Calculated properties

BaCaYInTe4 (P2/m)
functional: r2SCAN
magnetization M: 0.0 μB per atom

Ge5P6 (P21/m, no. 11)
functional: HSE06
magnetization M: 0.0 μB per atom

MnSnO3 (Pnma)
functional: r²SCAN+U
magnetization M: 0.0 μB per atom

VWIr6 (P-6m2, no. 187)
functional: r2SCAN
magnetization M: 0.0 μB per atom

Rh2SiSe3 (Pm, no. 6)
functional: r²SCAN+rVV10
magnetization M: 0.0 μB per atom

ZrTa2B6 (P6/mmm, no. 191)
functional: r2SCAN
magnetization M: 0.0 μB per atom

Pt7Cu (Fm-3m, no. 225)
functional: r2SCAN
magnetization M: 0.0 μB per atom

MgNiO2 (Imma, no. 74)
functional: r²SCAN+U
magnetization M: 0.0 μB per atom

Ca16Si14BAsN32 (P2, no. 3)
functional: r2SCAN
magnetization M: 0.0 μB per atom

Bi3Co2NbO9 (Pc, no. 7)
functional: r²SCAN+U
magnetization M: 0.0 μB per atom

BaOsIrP2 (I-4m2)
functional: r2SCAN
magnetization M: 0.0 μB per atom

CaCu2O2 (P41212, no. 92)
functional: r²SCAN+U
magnetization M: 0.0 μB per atom